Computed values

Q: What does r2SCAN+rVV10 give for the reaction Ga(CH3)3(g) → Ga(CH3)2* + CH3* (dissociative adsorption; Ga(CH3)2 goes to the Ge atom and CH3 to the Si atom) at the two atoms of one dimer (bare Si and bare Ge) on otherwise H-covered Si(001) with a (2×1) reconstruction (surface cell area 2.36 nm²) (remark: not checked against measurements)?
A: The ΔE_ads before reaction (negative if bound) is -0.72 eV and the overall reaction energy, from the separated reactants to the product is -2.75 eV.

Task: estimate the r2SCAN+rVV10//rev-vdW-DF2 result for the reaction COH* → CO* + H* on Ru(10-15) (remark: the same calculation in rev-vdW-DF2 missed its lab check).
Answer: activation energy from the adsorbed reactant 0.42 eV

Task: estimate the r2SCAN+rVV10 result for CoCp(CO)2 adsorbed on Ir(111), with a quarter layer of O in fcc hollows (2×2) (coverage 0.98 per nm², intact) (remark: partly dissociated, with a bond stretched by over 18%; at best metastable, as a reacted form is lower in r2SCAN+rVV10; a bond of the surface opens).
Answer: Q_Bader(adsorbate), net 0.83 e and work function change upon adsorption -0.61 eV

Task: estimate the DFT (PBEsol) result for Dy-doped wurtzite AlN with Dy on 25% of cation sites (fully relaxed, single Al36Dy12N48 SQS) (remark: the same calculation in r2SCAN+rVV10 missed its lab check).
Answer: high-frequency dielectric constant perpendicular to the c axis 5.49 and ε∞ parallel to c 5.62

Task: estimate the DFT (r2SCAN) result for an In atom (with a share of the trapped electrons; neighbours O at 2.06, 2.08 and 2.18 Å; nearest metal In at 2.81 Å; 1.26 Å from the defect) at an O vacancy (charge 0; the missing O was bonded to 2 In and 2 Zn; nearest metals In at 1.3 Å, In at 1.8 Å, Zn at 2.3 Å, Zn at 2.7 Å and Ga at 3.5 Å) in amorphous In-Ga-Zn oxide (In:Ga:Zn = 2:1:1) (remark: such values missed their lab check, which had only other elements; a learned potential made the glass; includes a lasting rearrangement of the glass; the sign means little, as η is near 1).
Answer: ¹¹⁵In nuclear quadrupole coupling constant (C_Q) 254 MHz and asymmetry parameter of the nuclear quadrupole interaction 0.94

Q: What does PBEsol + Landauer transport give for Ni-site Cl in the Σ5 (210)/[001] symmetric tilt GB of NiAl with the CsCl structure (with 1.36 solute atoms per square nanometre) (remark: the same calculation in r2SCAN missed its lab check on pure metals' clean boundaries; may not be converged)?
A: The solute-induced increase in specific grain boundary resistance is 0.103 fΩ m², the area-specific resistance is 0.886 fΩ m², the mean electron reflectance is 47.5 % and the Landauer conductance per unit area is 0.5365 ×10¹⁵ S/m².

Task: estimate the HSE06 (partly with r2SCAN force constants) + T-matrix and Boltzmann transport result for the point defect Hf_Al in w-AlN (charge state +1, free-carrier scattering neglected, defect concentration 1 × 10²⁰ cm⁻³, directionally averaged) (remark: the same calculation in r2SCAN missed its lab check on dopants that give free carriers; the defect's scattering is probably a little low).
Answer: lattice contribution to the thermal conductivity at 200 K 142 W/m·K, lattice contribution to the thermal conductivity at 400 K 93.1 W/m·K and lattice contribution to the thermal conductivity at 600 K 69.0 W/m·K

Task: estimate the DFT (PBEsol) result for the point defect Mg_Ga in wurtzite GaN [P6_3mc] (defect charge of -1).
Answer: Mg–N interatomic distance (3 closest N neighbours) 2.02 Å, Mg–N bond-stretching force constant (3 nearest N neighbours) 6.6 eV/Å², d(Mg–N) for the 4th nearest N atom 2.04 Å and k_stretch(Mg–N) for the 4th nearest N 5.9 eV/Å²

Task: estimate the rev-vdW-DF2//r2SCAN+rVV10 result for EtSH adsorbed on bare α-MoO3(010) (0.77 intact molecules per nm²) (remark: not checked against measurements; the gap nearly closes, so it's sensitive to the cell and method).
Answer: E_slab+ads − E_slab − E_ads,free -0.26 eV

Q: What does r2SCAN+rVV10 give for the reaction Si-Si + HF → Si-F + H-Si of one molecule with one Si-Si bond in a-SiOₓ (x = 1.5, Si44O66 model) (at one 2.42 Å bond picked for a low transition state, with the attacked Si bonded to 2 O and 2 Si, and the leaving Si to 2 O and 2 Si at angles of 101°, 105° and 125° to the bond, with the molecule beside it, before it reacts) (remark: the glass is a bond-switching model)?
A: The net atomic charge on the attacked Si (Bader) is 1.68 e, the QTAIM charge of the leaving Si atom is 1.65 e, the net Bader charge on the reacting molecule's F is -0.80 e and the transferred-H Bader charge is 0.76 e.

Q: What does optB88-vdW//rev-vdW-DF2 give for the reaction SiH3N(C(CH3)(NCH3))(CH3)* → Me-amd* + SiH3* on Ru/Si-terminated CsCl-type RuSi(110) (Me-amd: N,N'-dimethylacetamidinate) (remark: the same calculation in rev-vdW-DF2 missed its lab check; it probably has a faster way to split)?
A: The activation energy from the adsorbed reactant is 0.76 eV and the energy of the activated complex relative to the reactant in the gas phase is -1.46 eV.

Q: What does DFT (PBEsol) give for Si on Hf's site next to a vacancy of Hf in monoclinic HfO2 [P21/c] (in the lowest form on its migration path) (remark: a rival form or path lies close; not checked against measurements)?
A: The lowest of the three principal elastic dipole components, charge -4, Fermi level pinned to the VBM (positive = lattice dilation) is 5.2 eV, the second-largest principal value of the elastic dipole tensor Pij at q = -4 with the Fermi level at the valence band edge (positive sign for expansion) is 10.5 eV and the largest eigenvalue of the defect force-dipole tensor at charge -4, with the Fermi level at the valence band edge (positive when the defect expands the lattice) is 25.3 eV.

Q: What does DFT (r2SCAN) give for Mg interstitial in a-MgSiO3 (Fermi level at the middle of the band gap) (remark: not checked against measurements; a learned potential made the glass)?
A: The charge state with the lowest formation energy is 2 e.

Task: estimate the transition-state theory on RPBE//r2SCAN+rVV10 result for the reaction O-H* + ZnEt2 → O-ZnEt* + C2H6 (first ligand exchange) on hydroxylated ZnO (wurtzite) (0001), 5.6 bridging OH/nm^2 (surface cell area 1.08 nm²) (remark: r2SCAN+rVV10 missed its lab check on barriers; a barrierless path may exist; a higher saddle may lie on the way; the polar slab has an unscreened field).
Answer: log₁₀ of the first-order rate constant for crossing the barrier from an intermediate, in s⁻¹, at 100 °C 3.3, log₁₀ of the first-order rate constant for crossing the barrier from an intermediate, in s⁻¹, at 200 °C 5.2, log₁₀ of the first-order rate constant for crossing the barrier from an intermediate, in s⁻¹, at 300 °C 6.4 and log₁₀ of the first-order rate constant for crossing the barrier from an intermediate, in s⁻¹, at 400 °C 7.3

Q: What does r2SCAN+rVV10 give for polar orthorhombic (Pca21) HfO2 with Sc on 3.12% of the cation sites and F on 1.56% of the anion sites (stress-free, one quasi-random Hf31ScO63F cell, single domain, axis 1 the long one and 3 along the polarization as counted from fluorite)?
A: The clamped-ion piezoelectric constant e33 is 0.61 C/m2, the internal-strain term of e33 is -1.95 C/m2 and the C33 at fixed internal atomic coordinates is 451 GPa.

Q: What does RPBE//rev-vdW-DF2 give for MoHF5* dissociation to MoF5* + H* at the (110) surface of molybdenum (remark: this method puts whole depositions too far uphill)?
A: The surface reaction energy ΔE, each adsorbate in its own cell is -0.90 eV.

Q: What does rev-vdW-DF2 on r2SCAN+rVV10 geometries give for one NO molecule in hydrogenated amorphous silicon carbonitride (SiCN:H) with 39% H (modelled as Si36N22C28H54) (remark: not checked against measurements; the glass is a bond-switching model; the search can miss sites where the gas takes an electron or reacts)?
A: The median lowest-site insertion energy E_ins (5 cells, free-gas reference, negative = bound) is -0.31 eV.

Task: estimate the B3LYP-D4/C-PCM result for the first transition state in the aqueous cleavage of the Si-O bond of SiF3-OSi(OH)F2 (a cluster model of SiO2) by HF2⁻ (3 further explicit waters, etchant at 1 mol/L, associative path; at this point: Si-F forms and 2 H transfers).
Answer: r(Si–O_leaving) 1.592 Å, imaginary frequency magnitude 122 cm^-1, interatomic distance r(Si-F) for the developing bond 2.506 Å and entering group–reaction centre–leaving group angle 79 deg

Q: What does ωB97M-V/SMD//B3LYP-D4 give for the aqueous cleavage of the Si-N bond of Si(OH)3-N(SiH3)2 (a cluster model of silicon nitride) by HF with acetic acid (3 further explicit waters, etchant at 1 mol/L, its parts already together, associative path) (remark: this method missed its lab check)?
A: The electronic energy change from the isolated reactants to the product complex is -98.5 kJ mol⁻¹.

Q: What does transition-state theory on rev-vdW-DF2//r2SCAN+rVV10 give for the reaction C5H7O2* + H2O → Hacac + OH* at a full inhibitor layer of acetylacetone (enol) (bound by Hacac → C5H7O2* + ½ H2; 2.7 per nm²) on clean Cu(111) (surface cell area 1.48 nm², p = 10 Pa) (remark: r2SCAN+rVV10 missed its lab check on layers' densities and losses; an upper limit; from a constrained structure, not a true saddle; includes a rearrangement of the surface; with estimated vibrations)?
A: The Arrhenius activation energy for reaction from the adsorbed state (250 °C) is 0.65 eV and the common logarithm of the forward reaction rate coefficient (per second, from the adsorbed state) at 250 °C is 9.4.

Q: What does r2SCAN-D4//ωB97X-D3(BJ) give for the gas-phase ion-pair formation e⁻ + NiCl2(thf) → NiCl(thf)⁺ + Cl⁻ + e⁻ (thf: tetrahydrofuran) (remark: not checked against measurements)?
A: The 0 K thermochemical threshold energy is 7.19 eV.

Q: What does DFT (PBEsol) give for one layer of pseudomorphic Ru on Rh(111) (remark: the added element's arrangement is assumed)?
A: The workfunction is 5.34 eV.

Q: What does transition-state theory on HSE06-D3(BJ)//r2SCAN+rVV10 give for the reaction O-H* + MoCl5 → O-MoCl4* + HCl at a full inhibitor layer of butanoic acid (bound by nPrCOOH + OH* → C4H7O2* + H2O; 4.5 per nm²), less one molecule per cell, on amorphous Al2O3 with 7.2 OH/nm² (surface cell area 1.11 nm², p = 10 Pa) (remark: not checked against measurements; a surface atom is drawn up, over an unknown barrier; an unconfirmed saddle; one patch of a glass that a learned potential made; the reference layer relaxed to a lower form; the separated products may be too high; the slab has a lower form; with estimated vibrations)?
A: The log10 of net reaction events per site per second at 250 °C, disregarding competing reactions is -5.2, the log10 of net reaction events per site per second at 400 °C, disregarding competing reactions is -3.2 and the log10 of net reaction events per site per second at 550 °C, disregarding competing reactions is -2.6.

Task: estimate the DFT (r2SCAN) result for a Zn atom (bonded to 4 O; 2.65 Å from the defect) at an O vacancy holding two H (charge +2; as one H on metal and a hydroxyl; the missing O was bonded to 2 In, 1 Ga and 1 Zn; nearest metals Ga at 1.7 Å, Zn at 2.0 Å, In at 2.6 Å, In at 2.9 Å and Ga at 3.1 Å) in amorphous InGaZnO4 of low density (5.53 g/cm³) (remark: such values missed their lab check; a learned potential made the glass).
Answer: zinc-67 quadrupolar coupling C_Q 20.4 MHz and asymmetry parameter of the nuclear quadrupole interaction 0.45